Crystal, Space group, Functional, Mean atomic volume [Å^3/atom]
TaNbTe₂ (tantalum niobium telluride), #189, GGA-PBEsol, 20.9
Fe2Pd, Cmmm, MACE-MPA-0 (machine-learned potential), 13.3